Calculated properties

| compound | system | functional | remark | activation energy of the reverse reaction from the separately adsorbed products [eV] | change in transition-state energy from the clean surface, with both energies relative to the gas [eV] |
|---|---|---|---|---|---|
| elementary step CH3OH* + O* ⟶ CH3O* + OH* on O-precovered Ru(10-15) at 8.9 O per nm² | 1.35 nm² cell | optB88-vdW//rev-vdW-DF2 | the same calculation in rev-vdW-DF2 missed its lab check on clean surfaces' barriers; the layer rearranges into a higher form than its reference, and a lower one may exist; the search may have missed a lower arrangement of the layer; the top lies below the separated reactants or products | 0.20 | 0.57 |